First-principles data

[transition-state theory on PBE0-D3(BJ) on r2SCAN+rVV10 geometries] amorphous SiO2 of ordinary density, built by bond switching, one N2 molecule (remark: the same calculation in r2SCAN+rVV10 missed its lab check on average over such films; the glass is a bond-switching model; uncertain by an order of magnitude or more; this model of silica is too open, and so too permeable; in some cells the top is approximate, as no saddle converged): log10 of the permeability in mol/(m s Pa) (dilute gas, 25 °C, median over 5 cells) = -30.1, log10 of the permeability in mol/(m s Pa) (dilute gas, 200 °C, median over 5 cells) = -24.7, log10 of the permeability in mol/(m s Pa) (dilute gas, 400 °C, median over 5 cells) = -21.8, log10 of the permeability in mol/(m s Pa) (dilute gas, 900 °C, median over 5 cells) = -18.9